| formula | symmetry | theory | compression modulus [GPa] |
|---|---|---|---|
| rhombohedral Ho<sub>8</sub>Ir<sub>24</sub>B<sub>5</sub> | R-3m, No. 166 | r2SCAN | 246 |
| Ti3Fe3GaGe2 | P-62m | r2SCAN | 139 |